Crystal; Case; Functional; Remark; Result
Ga₂O₃ in the amorphous phase; O atom (bonded to 3 Ga at 1.78 to 2.00 Å), defect-free, melt-quenched sample 5; LAK on r²SCAN geometries; "such values missed their lab check; a learned potential made the glass"; ¹⁷O quadrupolar coupling constant C_Q 5.02 MHz
a-InGaO (In:Ga = 1:5); O atom (bonded to 3 Ga at 1.81 to 2.00 Å), defect-free, melt-quenched sample 7; r²SCAN with semicore states; "such values missed their lab check; a learned potential made the glass"; ¹⁷O quadrupolar coupling constant C_Q 5.07 MHz
a-InGaO (In:Ga = 2:1); "O atom (bonded to 3 Ga; 3.09 Å from the defect) at an O vacancy (charge 0; the missing O was bonded to 2 In and 2 Ga; nearest metals Ga at 1.6 Å, Ga at 1.7 Å, In at 2.6 Å, In at 2.8 Å and Ga at 3.4 Å)"; DFT-r2SCAN; "such values missed their lab check; a learned potential made the glass; includes a lasting rearrangement of the glass"; "¹⁷O quadrupolar coupling constant C_Q 6.60 MHz; ηQ 0.40"
a-GaZnO (Ga:Zn = 2:1); "O atom (bonded to 2 Ga and 1 Zn; 3.72 Å from the defect) at interstitial H (charge -1; as a hydroxyl; nearest metals Ga at 2.4 Å, Ga at 2.4 Å, Ga at 2.6 Å, Ga at 2.9 Å and Ga at 3.0 Å)"; DFT-r2SCAN; "such values missed their lab check; a learned potential made the glass; metals trap two of the electrons; includes a lasting rearrangement of the glass"; "¹⁷O quadrupolar coupling constant C_Q 5.77 MHz; ηQ 0.51"
a-InZnO (In:Zn = 2:1); "O atom (bonded to 3 In and 1 Zn; 3.99 Å from the defect) at interstitial H (charge -1; as H on metal; nearest metals In at 1.9 Å, In at 1.9 Å, In at 2.5 Å, In at 3.1 Å and In at 3.4 Å)"; DFT-r2SCAN; "such values missed their lab check; a learned potential made the glass; the structure isn't a minimum in HSE06; usually not the lowest form at this charge; includes a lasting rearrangement of the glass; the sign means little, as η is near 1"; "¹⁷O quadrupolar coupling constant C_Q 2.52 MHz; ηQ 0.93"
amorphous InGaZnO₄ generated with a cooling rate of 3 K/ps; "O atom (bonded to 2 Ga and 2 Zn; 3.06 Å from the defect) at an O vacancy with one H 2.2 Å away (charge -1; as H on metal; the missing O was bonded to 2 Ga and 1 Zn; the metals nearest to the vacant site are Ga at 1.6 Å, Ga at 1.6 Å, Zn at 2.1 Å, Ga at 3.2 Å and Zn at 3.4 Å)"; HSE06 on r²SCAN geometries; "such values missed their lab check; a learned potential made the glass; metals trap two of the electrons, and in HSE06 such forms are almost never as stable as charge +1"; ¹⁷O quadrupolar coupling constant C_Q 3.00 MHz
non-crystalline In–Ga–Zn oxide with [In]:[Ga]:[Zn] = 3:1:1; "O atom (bonded to 3 In and 1 Ga; 3.12 Å from the defect) at an O vacancy holding one H (charge +1; as H on metal; the missing O was bonded to 2 In and 2 Zn; nearest metals Zn at 1.7 Å, Zn at 1.8 Å, In at 2.5 Å, In at 2.7 Å and Zn at 3.6 Å)"; DFT-r2SCAN; "such values missed their lab check; a learned potential made the glass"; "¹⁷O quadrupolar coupling constant C_Q 4.40 MHz; ηQ 0.56"
non-crystalline In–Ga–Zn oxide with [In]:[Ga]:[Zn] = 1:4:1; "O atom (bonded to 1 In and 2 Ga; 2.90 Å from the defect) at an O vacancy with one H 2.5 Å away (charge +1; as H on metal; the missing O was bonded to 3 Ga; the metals nearest to the vacant site are Ga at 1.8 Å, Ga at 2.2 Å, Ga at 2.3 Å, Zn at 2.8 Å and Ga at 3.1 Å)"; HSE06 on r²SCAN geometries; "such values missed their lab check; a learned potential made the glass"; ¹⁷O quadrupolar coupling constant C_Q -5.40 MHz
non-crystalline In–Ga–Zn oxide with [In]:[Ga]:[Zn] = 1:3:6; "O atom (bonded to 2 Ga and 2 Zn; 3.73 Å from the defect) at an O vacancy (charge 0; the missing O was bonded to 1 In, 1 Ga and 2 Zn; nearest metals Zn at 1.6 Å, Zn at 1.7 Å, In at 2.2 Å, Ga at 2.4 Å and Zn at 2.8 Å)"; LAK on r²SCAN geometries; "such values missed their lab check; a learned potential made the glass"; ¹⁷O quadrupolar coupling constant C_Q 4.23 MHz
a-InZnO (In:Zn = 5:1); "O atom (neighbours In at 2.18 Å (which has 6 O), In at 2.19 Å (5 O), In at 2.21 Å (5 O), In at 2.36 Å (5 O); 3.35 Å from the defect) at an O vacancy holding one H (charge +1; as H on metal; the missing O was bonded to 1 In and 2 Zn; nearest metals Zn at 1.8 Å, Zn at 1.9 Å, In at 2.0 Å, In at 3.2 Å and In at 3.7 Å)"; HSE06 on r²SCAN geometries; "such values missed their lab check; a learned potential made the glass; the sign means little, as η is near 1"; "¹⁷O quadrupolar coupling constant C_Q 2.02 MHz; ηQ 0.96"
non-crystalline In–Ga–Zn oxide with [In]:[Ga]:[Zn] = 3:2:1; O atom (bonded to 3 In and 1 Ga at 2.07 to 2.35 Å), defect-free, melt-quenched sample 8; LAK on r²SCAN geometries; "such values missed their lab check; a learned potential made the glass"; ¹⁷O quadrupolar coupling constant C_Q -1.65 MHz
a-InGaO (In:Ga = 1:2); "O atom (bonded to 4 Ga; 2.85 Å from the defect) at an O vacancy holding one H (charge -1; as H on metal; the missing O was bonded to 1 In and 2 Ga; nearest metals Ga at 1.6 Å, In at 1.7 Å, Ga at 2.1 Å, Ga at 3.2 Å and Ga at 3.8 Å)"; HSE06 on r²SCAN geometries; "such values missed their lab check; a learned potential made the glass; metals trap two of the electrons, and in HSE06 such forms are almost never as stable as charge +1"; ¹⁷O quadrupolar coupling constant C_Q -2.74 MHz
a-GaZnO (Ga:Zn = 1:1); "O atom (bonded to 2 Ga and 1 Zn; 3.05 Å from the defect) at an O vacancy (charge +2; the missing O was bonded to 1 Ga and 2 Zn; nearest metals Ga at 2.3 Å, Zn at 2.4 Å, Zn at 2.9 Å, Ga at 2.9 Å and Ga at 3.1 Å)"; DFT-r2SCAN; "such values missed their lab check; a learned potential made the glass"; "¹⁷O quadrupolar coupling constant C_Q 4.29 MHz; ηQ 0.20"
a-GaZnO (Ga:Zn = 5:1); O atom (bonded to 2 Ga and 1 Zn at 1.81 to 1.98 Å), defect-free, melt-quenched sample 5; LAK on r²SCAN geometries; "such values missed their lab check; a learned potential made the glass"; ¹⁷O quadrupolar coupling constant C_Q 5.63 MHz
non-crystalline In–Ga–Zn oxide with [In]:[Ga]:[Zn] = 2:3:1; O atom (bonded to 3 In and 1 Ga at 1.87 to 2.41 Å), defect-free, melt-quenched sample 5; LAK on r²SCAN geometries; "such values missed their lab check; a learned potential made the glass"; ¹⁷O quadrupolar coupling constant C_Q 3.62 MHz
amorphous In-Zn oxide (In:Zn = 1:1); "O atom (neighbours In at 2.12 Å (which has 5 O), In at 2.14 Å (5 O), Zn at 2.15 Å (4 O), In at 2.19 Å (5 O); 2.6 Å from the defect) at an O vacancy with one H 3.6 Å away (charge -1; as H on metal; the missing O was bonded to 1 In and 3 Zn; the metals nearest to the vacant site are In at 2.0 Å, Zn at 2.1 Å, In at 2.4 Å, In at 2.6 Å and Zn at 3.1 Å)"; LAK on r²SCAN geometries; "such values missed their lab check; a learned potential made the glass; it may ionize in a larger cell; metals trap two of the electrons, and in HSE06 such forms are almost never as stable as charge +1"; "¹⁷O quadrupolar coupling constant C_Q 2.80 MHz; ηQ 0.86"
non-crystalline In–Ga–Zn oxide with [In]:[Ga]:[Zn] = 4:1:1; "O atom (bonded to 3 In; 3.42 Å from the defect) at interstitial H (charge -1; as H on metal; nearest metals Ga at 1.6 Å, Zn at 1.8 Å, In at 2.5 Å, Zn at 2.7 Å and Ga at 3.1 Å)"; DFT-r2SCAN; "such values missed their lab check; a learned potential made the glass; usually not the lowest form at this charge; includes a lasting rearrangement of the glass"; "¹⁷O quadrupolar coupling constant C_Q 5.42 MHz; ηQ 0.38"
a-InGaO (In:Ga = 3:1); "O atom (bonded to 3 In; 2.76 Å from the defect) at interstitial H (charge +1; as a hydroxyl; nearest metals In at 2.4 Å, In at 2.4 Å, In at 2.8 Å, In at 2.9 Å and In at 2.9 Å)"; LAK on r²SCAN geometries; "such values missed their lab check; a learned potential made the glass"; ¹⁷O quadrupolar coupling constant C_Q 3.04 MHz
amorphous In-Ga-Zn oxide (In:Ga:Zn = 1:2:1); "O atom (bonded to 1 In and 2 Ga; 3.35 Å from the defect) at an O vacancy (charge 0; the missing O was bonded to 2 Ga and 2 Zn; nearest metals Ga at 1.3 Å, Zn at 1.8 Å, Zn at 2.0 Å, Ga at 2.4 Å and Ga at 3.2 Å)"; HSE06 on r²SCAN geometries; "such values missed their lab check; a learned potential made the glass; includes a lasting rearrangement of the glass; the sign means little, as η is near 1"; ¹⁷O quadrupolar coupling constant C_Q 3.53 MHz
In₂O₃ in the amorphous phase; "O atom (bonded to 4 In; 3.01 Å from the defect) at an O vacancy (charge 0; the missing O was bonded to 4 In; nearest metals In at 1.8 Å, In at 1.9 Å, In at 2.2 Å, In at 2.9 Å and In at 3.5 Å)"; LAK on r²SCAN geometries; "such values missed their lab check; a learned potential made the glass; it may ionize in a larger cell"; ¹⁷O quadrupolar coupling constant C_Q 1.95 MHz
non-crystalline In–Ga–Zn oxide with [In]:[Ga]:[Zn] = 10:1:1; "O atom (bonded to 4 In; 2.85 Å from the defect) at an O vacancy holding one H (charge +1; as H on metal; the missing O was bonded to 2 In and 1 Ga; nearest metals In at 1.8 Å, In at 2.2 Å, Ga at 2.8 Å, In at 3.2 Å and In at 3.6 Å)"; LAK on r²SCAN geometries; "such values missed their lab check; a learned potential made the glass"; ¹⁷O quadrupolar coupling constant C_Q -2.18 MHz
a-InGaO (In:Ga = 1:1); "O atom (bonded to 1 In and 2 Ga; 3.70 Å from the defect) at interstitial H (charge -1; as H on metal; nearest metals In at 1.8 Å, Ga at 2.9 Å, Ga at 3.0 Å, Ga at 3.2 Å and Ga at 3.3 Å)"; DFT-r2SCAN; "such values missed their lab check; a learned potential made the glass; usually not the lowest form at this charge"; "¹⁷O quadrupolar coupling constant C_Q 3.85 MHz; ηQ 0.72"
a-GaZnO (Ga:Zn = 1:5); "O atom (bonded to 4 Zn; to 5 Zn without the defect; 3.02 Å from the defect) at interstitial H (charge +1; as a hydroxyl; nearest metals Zn at 2.5 Å, Zn at 2.5 Å, Zn at 2.6 Å, Zn at 2.8 Å and Zn at 2.9 Å)"; DFT-r2SCAN; "such values missed their lab check; a learned potential made the glass; includes a lasting rearrangement of the glass"; "¹⁷O quadrupolar coupling constant C_Q -2.60 MHz; ηQ 0.46"
a-GaZnO (Ga:Zn = 1:2); O atom (bonded to 4 Zn at 1.89 to 1.97 Å), defect-free, melt-quenched sample 6; r²SCAN with semicore states; "such values missed their lab check; a learned potential made the glass"; ¹⁷O quadrupolar coupling constant C_Q -1.82 MHz